Task: estimate the optB88-vdW//rev-vdW-DF2 result for the CH3C(CH)N/Mo(111) adsorption system (remark: the same calculation in rev-vdW-DF2 missed its lab check).
Answer: formation energy w.r.t. CH4(g) + NH3(g) + H2(g) 1.19 eV

Task: estimate the rev-vdW-DF2 result for the (100) surface of VAl3 [I4/mmm] (axes: 3.8 × 3.8 × 8.3 Å) (remark: not checked against measurements).
Answer: work function Φ 4.6 eV